Calculated properties

Formula & Case & Method & Remark & Result \\
\hline
isolated system of one neutral boron atom and one neutral lanthanum atom & lowest-energy electronic solution found, vs. two non-interacting atoms & scalar-relativistic ωB97M-V & not checked against measurements & potential energy of interaction with the atoms 1 Å apart 54.59 eV; potential energy of interaction with the atoms 1.1 Å apart 33.78 eV; potential energy of interaction with the atoms 1.2 Å apart 20.30 eV; potential energy of interaction with the atoms 1.3 Å apart 11.82 eV; potential energy of interaction with the atoms 1.4 Å apart 6.563 eV; potential energy of interaction with the atoms 1.5 Å apart 3.214 eV \\
isolated system of one neutral yttrium atom and one neutral technetium atom & lowest-energy electronic solution found, vs. two non-interacting atoms & scalar-relativistic LDA & not checked against measurements & potential energy of interaction with the atoms 1.3 Å apart 36.52 eV; potential energy of interaction with the atoms 1.4 Å apart 19.48 eV; potential energy of interaction with the atoms 1.5 Å apart 8.898 eV; potential energy of interaction with the atoms 1.6 Å apart 2.512 eV; potential energy of interaction with the atoms 1.8 Å apart -3.005 eV; potential energy of interaction with the atoms 2 Å apart -4.602 eV \\
isolated system of one neutral titanium atom and one neutral cesium atom & lowest-energy electronic solution found, vs. two non-interacting atoms & scalar-relativistic r2SCAN & not checked against measurements; r2SCAN's free Ti atom has a configuration that isn't the lowest in CCSD(T) & potential energy of interaction with the atoms 1 Å apart 183.5 eV; potential energy of interaction with the atoms 1.1 Å apart 122.2 eV; potential energy of interaction with the atoms 1.2 Å apart 83.00 eV; potential energy of interaction with the atoms 1.3 Å apart 56.93 eV; potential energy of interaction with the atoms 1.4 Å apart 39.53 eV; potential energy of interaction with the atoms 1.5 Å apart 27.54 eV \\
isolated system of one neutral argon atom and one neutral rhenium atom & lowest-energy electronic solution found, vs. two non-interacting atoms & scalar-relativistic ωB97M-V & not checked against measurements; lacks spin-orbit coupling, which matters here & potential energy of interaction with the atoms 1 Å apart 143.1 eV; potential energy of interaction with the atoms 1.1 Å apart 92.99 eV; potential energy of interaction with the atoms 1.2 Å apart 61.67 eV; potential energy of interaction with the atoms 1.3 Å apart 41.51 eV; potential energy of interaction with the atoms 1.4 Å apart 28.11 eV; potential energy of interaction with the atoms 1.5 Å apart 19.23 eV \\
isolated system of one neutral hydrogen atom and one neutral hafnium atom & lowest-energy electronic solution found, vs. two non-interacting atoms & scalar-relativistic MP2 & not checked against measurements; lacks spin-orbit coupling, which matters here & potential energy of interaction with the atoms 0.45 Å apart 170.3 eV; potential energy of interaction with the atoms 0.5 Å apart 125.4 eV; potential energy of interaction with the atoms 0.6 Å apart 70.41 eV; potential energy of interaction with the atoms 0.7 Å apart 40.92 eV; potential energy of interaction with the atoms 0.8 Å apart 24.36 eV; potential energy of interaction with the atoms 0.9 Å apart 14.50 eV \\
isolated system of one neutral silver atom and one neutral gold atom & lowest-energy electronic solution found, vs. two non-interacting atoms & scalar-relativistic LDA & not checked against measurements & potential energy of interaction with the atoms 1.5 Å apart 31.08 eV; potential energy of interaction with the atoms 1.6 Å apart 18.89 eV; potential energy of interaction with the atoms 1.8 Å apart 5.532 eV; potential energy of interaction with the atoms 2 Å apart -0.064 eV; potential energy of interaction with the atoms 2.2 Å apart -2.178 eV; potential energy of interaction with the atoms 2.4 Å apart -2.765 eV \\
isolated system of one neutral tellurium atom and one neutral barium atom & lowest-energy electronic solution found, vs. two non-interacting atoms & scalar-relativistic LDA & not checked against measurements & potential energy of interaction with the atoms 1.4 Å apart 76.02 eV; potential energy of interaction with the atoms 1.5 Å apart 53.37 eV; potential energy of interaction with the atoms 1.6 Å apart 37.19 eV; potential energy of interaction with the atoms 1.8 Å apart 17.20 eV; potential energy of interaction with the atoms 2 Å apart 6.479 eV; potential energy of interaction with the atoms 2.2 Å apart 0.522 eV \\
isolated system of one neutral boron atom and one neutral nickel atom & lowest-energy electronic solution found, vs. two non-interacting atoms & scalar-relativistic Hartree-Fock & not checked against measurements & potential energy of interaction with the atoms 0.1 Å apart 9941.3 eV; potential energy of interaction with the atoms 0.125 Å apart 6926.1 eV; potential energy of interaction with the atoms 0.15 Å apart 5041.4 eV; potential energy of interaction with the atoms 0.2 Å apart 2877.4 eV; potential energy of interaction with the atoms 0.25 Å apart 1763.3 eV; potential energy of interaction with the atoms 0.3 Å apart 1148.9 eV \\
isolated system of one neutral oxygen atom and one neutral zirconium atom & lowest-energy electronic solution found, vs. two non-interacting atoms & scalar-relativistic MP2 & not checked against measurements; less sure, as one determinant describes the pair poorly & potential energy of interaction with the atoms 0.7 Å apart 218.3 eV \\
isolated system of one neutral neon atom and one neutral vanadium atom & lowest-energy electronic solution found, vs. two non-interacting atoms & scalar-relativistic CCSD(T) & not checked against measurements & potential energy of interaction with the atoms 0.4 Å apart 1002.1 eV; potential energy of interaction with the atoms 0.45 Å apart 713.4 eV; potential energy of interaction with the atoms 0.5 Å apart 511.9 eV; potential energy of interaction with the atoms 0.6 Å apart 278.6 eV; potential energy of interaction with the atoms 0.7 Å apart 164.6 eV; potential energy of interaction with the atoms 0.8 Å apart 104.3 eV \\
isolated system of one neutral krypton atom and one neutral barium atom & lowest-energy electronic solution found, vs. two non-interacting atoms & scalar-relativistic MP2 & not checked against measurements & potential energy of interaction with the atoms 1.5 Å apart 50.11 eV; potential energy of interaction with the atoms 1.6 Å apart 36.09 eV; potential energy of interaction with the atoms 1.8 Å apart 19.05 eV; potential energy of interaction with the atoms 2 Å apart 10.12 eV; potential energy of interaction with the atoms 2.2 Å apart 5.351 eV; potential energy of interaction with the atoms 2.4 Å apart 2.809 eV \\
isolated system of one neutral beryllium atom and one neutral zirconium atom & lowest-energy electronic solution found, vs. two non-interacting atoms & scalar-relativistic MP2 & not checked against measurements & potential energy of interaction with the atoms 0.8 Å apart 86.90 eV; potential energy of interaction with the atoms 0.9 Å apart 54.70 eV; potential energy of interaction with the atoms 1 Å apart 34.20 eV; potential energy of interaction with the atoms 1.1 Å apart 21.41 eV; potential energy of interaction with the atoms 1.2 Å apart 13.57 eV; potential energy of interaction with the atoms 1.3 Å apart 8.818 eV \\